DFT results

| formula | space group | case | functional | remark | result |
|---|---|---|---|---|---|
| Pt<sub>2</sub>Si | I4/mmm, no. 139 | - | PBEsol + non-self-consistent spin-orbit coupling on rescaled r²SCAN geometries | not checked against measurements | area-normalized bulk ballistic conductance G<sub>bal</sub>/A along [110] at 300 K 0.515 ×10¹⁵ S/m² |
| reaction RuCp2* → Ru(Cp)* + (Cp)* on Al-terminated RuAl(100) precovered with 14.9 Al per nm² | - | 1.61 nm² of surface per periodic cell | rev-vdW-DF2 | the layer is metastable; DFT didn't follow the whole path | Ru-C separation at the saddle point for the dissociating bond 2.22 Å; imaginary frequency of the transition state (magnitude, rigid slab) 82 cm^-1; total net Bader charge of the adsorbed species in the TS geometry -0.87 e; E<sub>ZPE</sub>(TS) − E<sub>ZPE</sub>(IS) -0.02 eV |
| amorphous InGaZnO<sub>4</sub> quenched at 270 K/ps | - | O atom (bonded to 2 In and 1 Zn; 2.84 Å from the defect) at an O vacancy with one H 2.1 Å away (charge -1; as H on metal; the missing O was bonded to 1 Ga and 3 Zn; the metals nearest to the vacant site are Ga at 1.7 Å, Zn at 1.8 Å, Zn at 2.0 Å, Zn at 2.6 Å and Zn at 2.7 Å) | DFT (r2SCAN) | such values missed their lab check; a learned potential made the glass; it may ionize in a larger cell; metals trap two of the electrons, and in HSE06 such forms are almost never as stable as charge +1; includes a lasting rearrangement of the glass | electric quadrupole coupling constant C_Q of the O-17 nucleus 3.58 MHz; quadrupolar asymmetry 0.72 |
| Mo<sub>2</sub>C | Pbcn, no. 60 | B<sub>i</sub> diffusion, highest saddle point on the [001] migration path, B adjacent to 6 Mo | DFT (r2SCAN) | - | net Bader charge of boron -0.47 e; V<sub>Bader</sub>(B) 8.6 Å^3 |
| ZB GaAs | - | defect pair of antisite Ga on the As sublattice and As-site Te (Ga<sub>As</sub>–Te<sub>As</sub>), lowest-energy configuration for each charge state | hybrid DFT (HSE06) | the spin is unsure | trap level E<sub>t</sub> − E<sub>v</sub> (0/+1) 0.27 eV; rate of change with pressure of E<sub>T</sub> − E<sub>V</sub> for the (+1/0) level -26 meV/GPa; d(E<sub>C</sub> − E<sub>T</sub>)/dp, +1/0 level 143 meV/GPa |
| 4H-SiC | P63mc | Fe on C's site, 4H polytype, quasi-cubic (k) C site, charge +2, 2 unpaired electrons, Fe relaxed off the site | r²SCAN + T-matrix | not checked against measurements; the defect's scattering is probably a little low; a charged defect's resonance can depend on the cell's size; leaves out scattering by the defect's spin or reorientation | lowest phonon scattering resonance frequency (sharp or broad) from phase-shift analysis 3.9 THz |
| rutile SnO<sub>2</sub> | - | defect pair of Sn-site In and Sn-site Sb (In<sub>Sn</sub>–Sb<sub>Sn</sub>), charge +1, spin 1/2, about Cs symmetry, nucleus: Sb with 6 O at 1.96 to 2.01 Å, part of the defect, 5.08 Å from the atom with the most spin | PBEsol on HSE06 geometries | the isotropic part lacks core polarization; in a test radical the isotropic part was over 25% off the all-electron value | A<sub>iso</sub>(¹²¹Sb) -5.02 MHz; ¹²¹Sb dipolar hyperfine coupling T (A∥ = a<sub>iso</sub> + 2T) 0.10 MHz |
| interstitial Mg in amorphous SrTiO<sub>3</sub> | - | Fermi level at the middle of the band gap | DD-PBE0 on r²SCAN geometries | not checked against measurements; a learned potential made the glass | energetically favored charge state 2 e |
| RhSi | Pnma, no. 62 | La diffusion via vacancies, at a Si lattice site with a paired Si vacancy, cell axes ordered b < a < c | optB86b-vdW on r²SCAN geometries | the same calculation in r2SCAN missed its lab check; may not be converged with the cell's size | E<sub>a</sub> for diffusion at constant c<sub>v</sub> 0.18 eV |
| non-crystalline HfO<sub>2</sub> | - | reaction Hf-O + H2S → Hf-SH + H-O of one molecule with one Hf-O bond, one representative bond, d(Hf–O) = 2.48 Å, forming ∠Hf–O–Hf = 96° and 138°, attacked Hf bound to 7 O, leaving O to 3 Hf | r²SCAN+rVV10 | this method missed its lab check on reaction energies; a learned potential made the glass; other bonds change too; the search is unsure in glasses with a metal; the molecule falls apart with no barrier; the attacked bond doesn't fully break; includes a lasting rearrangement of the glass | energy of reaction from the separated gas molecule and glass, negative when energetically favored 2.14 eV |
| MgO | Fm-3m | Ti on Mg's site next to a vacancy of Mg, charge +1, spin 1/2, about Cs symmetry, nucleus: Ti with 6 O at 1.87 to 2.11 Å, part of the defect, 4.57 Å from the atom with the most spin | DD-PBE0 on HSE06 geometries | HSE06, which gave the structure, may spread the hole too far | net unpaired spin inside the atomic Voronoi polyhedron 0.000 electrons |
| O vacancy with added H and F near the interface of Al2O3 on GaN(0001) | - | interface 1, GaN (0001) (Ga face)/amorphous Al<sub>2</sub>O<sub>3</sub>, d = 0.8 Å into the Al<sub>2</sub>O<sub>3</sub> | hybrid DFT (HSE06) | one site in one model | net spin moment of the cell at charge +1 1 μB; Hirshfeld spin population of the most spin-polarized atom, Ga, charge state +1 0.41 μB |
| OH-covered a-SiO<sub>2</sub> with 4.1 OH nm⁻² | - | reaction O-H* + O-SnCl3* → (O)2SnCl2* + HCl (later ligand exchange; following O-H* + SnCl4 → O-SnCl3* + HCl; the grafted Sn is bonded to one O and one OH of the surface), cell cross-section 1.45 nm² parallel to the surface | r²SCAN+rVV10 | this method missed its lab check on barriers; one patch of a glass that a learned potential made | activation barrier 0.91 eV; reverse barrier height with respect to the products in their adsorbed state 0.34 eV; energetic span δE, max(E<sub>j</sub> − E<sub>i</sub>) with state j after state i, desorption included 0.98 eV |
| ordered Ga<sub>0.25</sub>Al<sub>0.75</sub>P | P-43m, no. 215 | Al-site W (W<sub>Al</sub>), ordered phase of the alloy | hybrid DFT (HSE06) | - | minimum stable charge q<sub>min</sub> -1 e |
| VSi2 | P6222 | C migration by the interstitial mechanism, in the fastest direction, within the (001) plane, under 1 bar each of CH4 and H2, as if the solution stayed dilute and no compound formed | RPBE + harmonic transition-state theory on rescaled r²SCAN geometries and vibrations | not checked against measurements; reaching this path from the most stable site may cost more | log₁₀ of the permeability Φ (atoms m⁻¹ s⁻¹) at 100 °C -36.2; log₁₀ of the permeability Φ (atoms m⁻¹ s⁻¹) at 400 °C -7.9; log₁₀ of the permeability Φ (atoms m⁻¹ s⁻¹) at 800 °C 5.5 |
| ordered Hf<sub>0.5</sub>Zr<sub>0.5</sub>O<sub>2</sub> | Pc, no. 7 | defect pair of O-site N and O-site N (N<sub>O</sub>–N<sub>O</sub>), ordered alloy, ground-state structure in each charge state | DD-r²SCAN | the spin is unsure; a doubtful electronic state; its two charges lie on unlike sites or axes; not checked against measurements | trap level E<sub>t</sub> − E<sub>v</sub> (+2/+3) 2.29 eV; rate of change with pressure of E<sub>T</sub> − E<sub>V</sub> for the (+3/+2) level -27 meV/GPa; d(E<sub>C</sub> − E<sub>T</sub>)/dp, +3/+2 level 40 meV/GPa |
| gas-phase dissociation MnCp(CO)(N2)⁻ → MnCp(CO)⁻ + N2 | - | - | ωB97M-V//ωB97X-D3(BJ) | not checked against measurements; spin-contaminated | dissociation energy D_0 0.35 eV |
| an O vacancy with 2 N in place of 2 O beside it near the interface of amorphous ZrO2 on amorphous Al2O3 | - | 0.1 Å into the amorphous Al2O3 from interface 1 | TASK | one site in one model; a metastable level in HSE06; involves a charge at which two N have bonded as N2 or its anion; a nearby site is lower; a lower state of another sort isn't counted; the defect moves or rebonds away from this site; includes a wider rearrangement of the stack; the same calculation in HSE06 missed its lab check | E(+2/+1) − E<sub>V</sub>, with E<sub>V</sub> of amorphous ZrO<sub>2</sub> 3.18 eV |
| Si<sub>0.5</sub>Ge<sub>0.5</sub>(100)-(2×1):H (one H bonded to each dimer atom) | - | band of the bend of SiH bonded to two Ge and Si (4 modes per cell) at the reacting site before the step Si-H* + Hf(NMe2)4 → Si-Hf(NMe2)3* + HNMe2, cell covering 1.2 square nanometres | rev-vdW-DF2 | not checked against measurements; one random arrangement of the alloy | infrared intensity per cell for polarization perpendicular to the surface 0.5 km/mol |
| the reaction Sc(Me-amd)3* → Sc(Me-amd)2* + Me-amd* on Sc/Si-terminated ScSi(010) (axes c < a < b) | - | Me-amd: N,N'-dimethylacetamidinate | optB88-vdW//rev-vdW-DF2 | this method puts whole depositions too far uphill | energy change of the surface reaction, each species adsorbed on its own -0.76 eV |
| the reaction cyclo[CCCH2CH2CCH(O)CH2CH2]* → cyclo[CCCH2CH2CH(O)CCH2CH]* + H* on Ir(100) | - | - | harmonic transition-state theory on optB88-vdW//rev-vdW-DF2 | the same calculation in rev-vdW-DF2 missed its lab check on barriers | log10 k<sub>fwd</sub> (s⁻¹) at 200 °C 6.4; log10 k<sub>fwd</sub> (s⁻¹) at 300 °C 7.6; log10 k<sub>fwd</sub> (s⁻¹) at 400 °C 8.5; log10(k<sub>rev</sub>/s⁻¹) at 300 °C, per site at unit coverages 4.6 |
| wurtzite AlN with Ca on 16.7% of the cation sites and Si on 16.7% of the cation sites | - | (0001) film at +2% biaxial strain, one quasi-random Al32Ca8Si8N48 cell, uniform polarization reversal through the layered hexagonal structure | DFT (LDA) | not checked against measurements | ferroelectric switching barrier 319.6 meV per formula unit; end-point energy difference of the switching path (final minus initial) at fixed dopant arrangement -6.6 meV per formula unit; spontaneous polarisation along c, taken as half the switched charge 119.1 μC/cm2 |
| the reaction Co(CH2CHCH2)(CO)3* → Co(CH2CHCH)(CO)3* + H* on Co/Si-terminated CoSi(100) precovered with 14.1 Si per nm² | - | 1.56 nm² cell | harmonic transition-state theory on rev-vdW-DF2 | this method missed its lab check on clean surfaces' barriers; the surface itself rearranges | log10 k<sub>fwd</sub> (s⁻¹) at 200 °C 3.7; log10 k<sub>fwd</sub> (s⁻¹) at 300 °C 5.4; log10 k<sub>fwd</sub> (s⁻¹) at 400 °C 6.7; log10 of the reactive sticking coefficient at 300 °C -5.4 |
| rutile (TiO<sub>2</sub>) | - | defect pair of Ti-site Mg and the O vacancy (Mg<sub>Ti</sub>–V<sub>O</sub>), charge -1, spin 1/2, about C1 symmetry, nucleus: Ti with 6 O at 1.92 to 2.00 Å, 3.58 Å from the atom with the most spin, mean of 2 alike | r²SCAN on HSE06 geometries | hardly checked against measurements for such a metal; much of the isotropic part may be the PAW potential's error; the orbital term is left out, and may be large; in a test radical the isotropic part was over 25% off the all-electron value | ⁴⁷Ti isotropic hyperfine coupling constant -1.39 MHz |
| reaction MoO<sub>2</sub>Cl<sub>2</sub>* → MoO<sub>2</sub>Cl* + Cl* on Si-terminated tetragonal MoSi<sub>2</sub>(112) precovered with 6.5 CH<sub>3</sub> per nm² | - | 1.24 nm² of surface per periodic cell | optB88-vdW//rev-vdW-DF2 | the same calculation in rev-vdW-DF2 missed its lab check on clean surfaces' barriers; the layer has a lower arrangement that the search missed; the surface itself rearranges; the layer rearranges into a higher form than its reference, and a lower one may exist; may include a further rebuilding of the surface | E<sub>TS</sub> − E(gas-phase reactant) -2.52 eV; E<sub>TS</sub>(covered) − E<sub>TS</sub>(clean), both relative to the gas phase 0.29 eV |
| diffusion of the pair of substitutional S and a vacancy on Al sites along the Σ5 (310)[001] symmetric tilt grain boundary in CsCl-type IrAl | - | - | DFT (PBEsol) | not checked against measurements; a path might leave an antisite behind | activation energy for migration along [1-30] 4.69 eV; lowest-direction migration energy relative to bulk -0.28 eV; migration barrier in the easiest direction minus the bulk's, plus the segregation energy -2.30 eV |
| Co | P6<sub>3</sub>/mmc, no. 194 | F at an interstitial site (F<sub>i</sub>), FM, lowest-energy site, F coordinated by 6 Co | RPBE | rough, from a coarse k-mesh | trace of the relaxation volume tensor 14.8 Å^3 |
| IrSi | Pnma, no. 62 | F at an interstitial site (F<sub>i</sub>), lowest-energy site, kick-out configuration with F on the Si site, F coordinated by 1 Si and 1 Ir, host Si displaced from lattice sites, F from HF releasing H<sub>2</sub> | DFT (r2SCAN) | not checked against measurements | dissolution energy neglecting zero-point vibrations 3.28 eV; ZPE-corrected solution energy 3.23 eV |
| bixbyite Y<sub>2</sub>O<sub>3</sub> | - | defect pair of O-site F and Y-site Hf (F<sub>O</sub>–Hf<sub>Y</sub>), charge state 0, at the Y site coordinated by 6 O at 2.25–2.33 Å | DFT (r2SCAN) | - | QTAIM charge of a single Y atom 2.1 Å away from the defect centre 2.15 e; QTAIM charge of a single Y atom 2.4 Å away from the defect centre 2.11 e; QTAIM charge of a single O atom 2.4 Å away from the defect centre -1.47 e; QTAIM charge of a single Y atom 2.9 Å away from the defect centre 2.08 e; mean Bader charge on 2 O atoms at 2.9 Å from the defect centre -1.45 e; mean Bader charge on 2 O atoms at 3.1 Å from the defect centre -1.46 e |
| non-crystalline MgSiO<sub>3</sub> | - | reaction Mg-O + HCl → Mg-Cl + H-O of one molecule with one Mg-O bond, one reaction site selected for a low transition state, bond length 3.71 Å, 5 O on the attacked Mg, 2 Si and 1 Mg on the leaving O, angles to that bond at O of 66°, 116° and 143° | PBE0-D3(BJ) on r²SCAN+rVV10 geometries | a learned potential made the glass | calculated band gap at Γ of the host cell before the molecule is added 6.10 eV |
| single S_Si substitution 5.1 Å below the Si-terminated (021) surface of C49-TiSi<sub>2</sub> | - | axis setting a < c < b | RPBE on rescaled rev-vdW-DF2 geometries | the same calculation in rev-vdW-DF2 missed its lab check on pure metals; the real surface would probably be partly covered by its own adatoms | S-for-Si substitutional energy with μ(S) = E(H<sub>2</sub>S, gas) − E(H<sub>2</sub>, gas) and μ(Si) = E(solid Si) per atom 1.00 eV |
| amorphous gallium zinc oxide with an atomic Ga:Zn ratio of 5:1 | - | O atom (bonded to 2 Ga and 1 Zn; 2.98 Å from the defect) at interstitial H (charge +1; as a hydroxyl; nearest metals Ga at 2.4 Å, Zn at 2.5 Å, Ga at 3.0 Å, Ga at 3.1 Å and Ga at 3.2 Å) | DFT (r2SCAN) | such values missed their lab check; a learned potential made the glass | electric quadrupole coupling constant C_Q of the O-17 nucleus 5.63 MHz; quadrupolar asymmetry 0.44 |